Computed values

Within optB88-vdW, Cd3 Y1 in Fm3̄m (under 3 GPa pressure) is found to have a mean density of states in a window of roughly ±0.2 eV centred on EF of 0.334 states/eV per atom and an average band velocity magnitude at EF of 8.200 10⁵ m/s.